First-principles data

- cubic BaB₆ (Pm3̄m, no. 221), ε_biax = -3.6% in the (110) plane, all other strains zero: PBEsol (remark: doubtful; without LO-TO splitting) highest-frequency Γ mode without LO–TO splitting 1258 cm⁻¹
- NaCl-type SrS, [001] axis strained by +3%, remaining dimensions unchanged: WC (remark: without LO-TO splitting) highest-frequency Γ mode without LO–TO splitting 195 cm⁻¹; vs measured: unstrained SrS (Fm-3m): zone-centre TO phonon 185 cm⁻¹